{"formula": "CuGe", "sg": "P6₃/mmc", "case": "neutral Va_Cu defect, Ge-rich environment, 32 atoms per supercell", "xc": "PET-OMat-S (machine-learned potential)", "energy of formation [eV]": 0.74}
{"formula": "MnFe₃Pt₄Ni₈", "sg": "Pmm2", "case": "Au_Pt defect (site 2 of 4), 12.5% Au doping", "xc": "DFT (PBEsol)", "electronic density of states near the Fermi level (within about 0.4 eV) [states/eV per atom]": 0.896, "spin polarization around the Fermi energy [%]": -39.02, "total spin moment per cell [μ_B]": 38.39, "maximum site-projected spin moment [μ_B]": 3.370}
{"formula": "MnCuGa(112̄0)", "sg": "P6̄m2", "case": "6.1 Å slab", "xc": "DFT (PBEsol)", "electronic density of states near the Fermi level (within about 0.2 eV) [states/eV per atom]": 0.665, "spin polarization around the Fermi energy [%]": -39.00, "maximum site-projected spin moment [μ_B]": 3.362}
{"formula": "lizardite (Mg₃H₄Si₂O₉)", "sg": "P31m", "xc": "rVV10", "calculated direct gap Eg,dir [eV]": 4.016}
{"formula": "Ag₄Al₃", "case": "(100) surface slab, slab thickness ca. 11 Å, Miller indices {211} in the underlying cubic lattice, Li substitution at the outermost Ag positions", "xc": "DFT-LDA", "vacuum work function [eV]": 2.77}
{"formula": "Na₅BrI₄", "sg": "I4/mmm", "xc": "HSE06 hybrid DFT", "length of lattice vector a [angstrom]": 4.534, "lattice parameter c [angstrom]": 31.94}
{"formula": "Co₃Ni₂O₈", "sg": "C2/m", "xc": "MACE-MPA-0 (machine-learned potential)", "remark": "without LO-TO splitting", "top zone-centre optical mode [cm^-1]": 573}
{"formula": "Pt7Cu5", "sg": "C2", "case": "Ga substituting for Pt (site 3 of 5), 1 in 21", "xc": "MACE-MPA-0 (machine-learned potential)", "substitution energy E_sub [eV]": -1.24}